DFT results

wurtzite ZnO with Mg on 4.17% of the cation sites, stress-free, one quasi-random Zn46Mg2O48 cell
functional: r2SCAN meta-GGA
remark: not checked against measurements
κ_⊥ (static, perpendicular to c, fixed strain): 8.59
c-axis static dielectric constant, strain-clamped: 9.45

wurtzite AlN with Sc on 41.7% of the cation sites, stress-free, one quasi-random Al28Sc20N48 cell
functional: r2SCAN meta-GGA
κ_⊥ (static, perpendicular to c, fixed strain): 9.81
c-axis static dielectric constant, strain-clamped: 13.86

wurtzite-type GaN with lutetium substituted on 33.3% of the cation sites, (0001) film, ε_xx = ε_yy = -1%, single SQS cell (Ga₃₂Lu₁₆N₄₈)
functional: DFT-LDA
remark: not checked against measurements
κ_⊥ (static, perpendicular to c, fixed strain): 10.54
c-axis static dielectric constant, strain-clamped: 12.59

wurtzite AlN with O on 6.25% of the anion sites and compensating vacancies on 2.08% of the cation sites, (0001) film at -1% biaxial strain, Al47N45O3 cell
functional: r2SCAN meta-GGA
remark: not checked against measurements
κ_⊥ (static, perpendicular to c, fixed strain): 7.43
c-axis static dielectric constant, strain-clamped: 9.01

wurtzite-structure AlN containing 12.5 at.% magnesium and 12.5 at.% hafnium relative to total cations, fully relaxed Al₃₆Mg₆Hf₆N₄₈ supercell, one special quasi-random structure
functional: r2SCAN meta-GGA
κ_⊥ (static, perpendicular to c, fixed strain): 8.63
c-axis static dielectric constant, strain-clamped: 11.93

wurtzite-structure GaN containing 16.7 at.% magnesium and 16.7 at.% titanium relative to total cations, (0001) film, ε_xx = ε_yy = 0%, single SQS cell (Ga₃₂Mg₈Ti₈N₄₈)
functional: DFT-LDA
remark: not checked against measurements
κ_⊥ (static, perpendicular to c, fixed strain): 11.16
c-axis static dielectric constant, strain-clamped: 12.98

wurtzite-type Al₀.₆₇Sc₀.₃₃N with lanthanum substituted on 16.7% of the cation sites, fully relaxed Al₂₄Sc₁₆La₈N₄₈ supercell, one special quasi-random structure
functional: DFT (PBEsol)
κ_⊥ (static, perpendicular to c, fixed strain): 14.28
c-axis static dielectric constant, strain-clamped: 17.82

wurtzite-type AlN with neodymium substituted on 16.7% of the cation sites, fully relaxed Al₄₀Nd₈N₄₈ supercell, one special quasi-random structure
functional: r2SCAN meta-GGA
κ_⊥ (static, perpendicular to c, fixed strain): 10.17
c-axis static dielectric constant, strain-clamped: 12.07

GaN (wurtzite, P6_3mc), (0001)-oriented film, +2% biaxial strain
functional: DFT-LDA
remark: not checked against measurements
κ_⊥ (static, perpendicular to c, fixed strain): 10.36
c-axis static dielectric constant, strain-clamped: 10.97

wurtzite-type GaN containing Hf at 12.5% of cation sites and charge-balancing cation vacancies at 4.17% of cation sites, fully relaxed Ga₄₀Hf₆N₄₈ supercell, one special quasi-random structure
functional: HSE06 hybrid DFT
remark: not checked against measurements
κ_⊥ (static, perpendicular to c, fixed strain): 9.78
c-axis static dielectric constant, strain-clamped: 15.38

wurtzite-structure AlN containing 16.7 at.% magnesium and 16.7 at.% titanium relative to total cations, (0001) film, ε_xx = ε_yy = +1%, single SQS cell (Al₃₂Mg₈Ti₈N₄₈)
functional: r2SCAN meta-GGA
remark: not checked against measurements
κ_⊥ (static, perpendicular to c, fixed strain): 9.52
c-axis static dielectric constant, strain-clamped: 12.18

wurtzite-structure ZnO containing 16.7 at.% lithium and 16.7 at.% yttrium relative to total cations, fully relaxed Zn₃₂Li₈Y₈O₄₈ supercell, one special quasi-random structure
functional: DFT-LDA
remark: not checked against measurements
κ_⊥ (static, perpendicular to c, fixed strain): 10.30
c-axis static dielectric constant, strain-clamped: 12.88

wurtzite-structure AlN containing 12.5 at.% zinc and 12.5 at.% hafnium relative to total cations, fully relaxed Al₃₆Zn₆Hf₆N₄₈ supercell, one special quasi-random structure
functional: HSE06 hybrid DFT
κ_⊥ (static, perpendicular to c, fixed strain): 8.93
c-axis static dielectric constant, strain-clamped: 13.09

w-Zn₀.₆₇Mg₀.₃₃O with 2.08% S on the anion sublattice, fully relaxed Zn₃₂Mg₁₆O₄₇S supercell, one special quasi-random structure
functional: HSE06 hybrid DFT
remark: not checked against measurements
κ_⊥ (static, perpendicular to c, fixed strain): 7.14
c-axis static dielectric constant, strain-clamped: 8.18

wurtzite-type GaN with gadolinium substituted on 41.7% of the cation sites, fully relaxed Ga₂₈Gd₂₀N₄₈ supercell, one special quasi-random structure
functional: r2SCAN+rVV10
remark: not checked against measurements
κ_⊥ (static, perpendicular to c, fixed strain): 12.65
c-axis static dielectric constant, strain-clamped: 15.12

wurtzite-structure GaN containing 8.33 at.% beryllium and 8.33 at.% zirconium relative to total cations, fully relaxed Ga₄₀Be₄Zr₄N₄₈ supercell, one special quasi-random structure
functional: r2SCAN meta-GGA
remark: not checked against measurements
κ_⊥ (static, perpendicular to c, fixed strain): 10.54
c-axis static dielectric constant, strain-clamped: 12.58

wurtzite GaN with Mg on 8.33% of the cation sites and Si on 8.33% of the cation sites, (0001) film at -2% biaxial strain, one quasi-random Ga40Mg4Si4N48 cell
functional: r2SCAN+rVV10
remark: not checked against measurements
κ_⊥ (static, perpendicular to c, fixed strain): 9.06
c-axis static dielectric constant, strain-clamped: 10.36

wurtzite-structure GaN containing 4.17 at.% magnesium and 4.17 at.% tin relative to total cations, fully relaxed Ga₄₄Mg₂Sn₂N₄₈ supercell, one special quasi-random structure
functional: r2SCAN+rVV10
remark: not checked against measurements
κ_⊥ (static, perpendicular to c, fixed strain): 9.67
c-axis static dielectric constant, strain-clamped: 10.74

wurtzite-type AlN with indium substituted on 16.7% of the cation sites, (0001) film, ε_xx = ε_yy = 0%, single SQS cell (Al₄₀In₈N₄₈)
functional: DFT (PBEsol)
remark: not checked against measurements
κ_⊥ (static, perpendicular to c, fixed strain): 8.95
c-axis static dielectric constant, strain-clamped: 10.43

wurtzite-structure AlN containing 16.7 at.% magnesium and 16.7 at.% silicon relative to total cations, (0001) film, ε_xx = ε_yy = +2%, single SQS cell (Al₃₂Mg₈Si₈N₄₈)
functional: DFT-LDA
remark: not checked against measurements
κ_⊥ (static, perpendicular to c, fixed strain): 8.84
c-axis static dielectric constant, strain-clamped: 10.23

wurtzite-structure Al₀.₇₅Sc₀.₂₅N containing 4.17 at.% zinc and 4.17 at.% silicon relative to total cations, fully relaxed Al₃₂Sc₁₂Si₂Zn₂N₄₈ supercell, one special quasi-random structure
functional: DFT-LDA
κ_⊥ (static, perpendicular to c, fixed strain): 9.61
c-axis static dielectric constant, strain-clamped: 12.83

wurtzite AlN with B on 8.33% of the cation sites and La on 8.33% of the cation sites, stress-free, one quasi-random Al40B4La4N48 cell
functional: r2SCAN+rVV10
κ_⊥ (static, perpendicular to c, fixed strain): 10.41
c-axis static dielectric constant, strain-clamped: 11.51

wurtzite-type Zn₀.₆₇Mg₀.₃₃O containing Sn at 4.17% of cation sites and charge-balancing cation vacancies at 4.17% of cation sites, fully relaxed Zn₂₈Mg₁₆Sn₂O₄₈ supercell, one special quasi-random structure
functional: r2SCAN+rVV10
remark: not checked against measurements
κ_⊥ (static, perpendicular to c, fixed strain): 7.25
c-axis static dielectric constant, strain-clamped: 11.23

wurtzite Al0.67Sc0.33N with In on 4.17% of the cation sites, stress-free, one quasi-random Al30Sc16In2N48 cell
functional: r2SCAN+rVV10
κ_⊥ (static, perpendicular to c, fixed strain): 9.55
c-axis static dielectric constant, strain-clamped: 13.03

wurtzite-structure AlN containing 33.3 at.% calcium and 16.7 at.% vanadium relative to total cations, fully relaxed Al₂₄Ca₁₆V₈N₄₈ supercell, one special quasi-random structure
functional: r2SCAN+rVV10
κ_⊥ (static, perpendicular to c, fixed strain): 13.70
c-axis static dielectric constant, strain-clamped: 13.98

wurtzite-structure AlN containing 12.5 at.% zinc and 12.5 at.% tin relative to total cations, fully relaxed Al₃₆Zn₆Sn₆N₄₈ supercell, one special quasi-random structure
functional: DFT-LDA
κ_⊥ (static, perpendicular to c, fixed strain): 9.27
c-axis static dielectric constant, strain-clamped: 11.00

wurtzite-type AlN with boron substituted on 4.17% of the cation sites, fully relaxed Al₄₆B₂N₄₈ supercell, one special quasi-random structure
functional: DFT (PBEsol)
κ_⊥ (static, perpendicular to c, fixed strain): 8.45
c-axis static dielectric constant, strain-clamped: 9.94

wurtzite-type Ga₀.₇₅Sc₀.₂₅N with yttrium substituted on 2.08% of the cation sites, fully relaxed Ga₃₅Sc₁₂YN₄₈ supercell, one special quasi-random structure
functional: DFT (PBEsol)
remark: not checked against measurements
κ_⊥ (static, perpendicular to c, fixed strain): 11.13
c-axis static dielectric constant, strain-clamped: 13.52

wurtzite-type AlN with indium substituted on 8.33% of the cation sites, (0001) film, ε_xx = ε_yy = 0%, single SQS cell (Al₄₄In₄N₄₈)
functional: DFT (PBEsol)
remark: not checked against measurements
κ_⊥ (static, perpendicular to c, fixed strain): 8.59
c-axis static dielectric constant, strain-clamped: 10.12

wurtzite Al0.67Sc0.33N with Y on 16.7% of the cation sites, (0001) film at +1% biaxial strain, one quasi-random Al24Sc16Y8N48 cell
functional: DFT-LDA
remark: not checked against measurements
κ_⊥ (static, perpendicular to c, fixed strain): 11.22
c-axis static dielectric constant, strain-clamped: 18.92

wurtzite-structure GaN containing 8.33 at.% calcium and 8.33 at.% hafnium relative to total cations, (0001) film, ε_xx = ε_yy = +2%, single SQS cell (Ga₄₀Ca₄Hf₄N₄₈)
functional: r2SCAN+rVV10
remark: not checked against measurements
κ_⊥ (static, perpendicular to c, fixed strain): 10.93
c-axis static dielectric constant, strain-clamped: 12.78

wurtzite-type AlN with indium substituted on 33.3% of the cation sites, (0001) film, ε_xx = ε_yy = 0%, single SQS cell (Al₃₂In₁₆N₄₈)
functional: r2SCAN meta-GGA
remark: not checked against measurements
κ_⊥ (static, perpendicular to c, fixed strain): 9.13
c-axis static dielectric constant, strain-clamped: 10.49